Calculated properties

crystal	space group	method	hole effective mass mh* harmonically averaged over directions [mₑ]
PbV2O6	Pnma, #62	PBEsol	1.675
SnCdZn2O4	P1, #1	PBE	1.490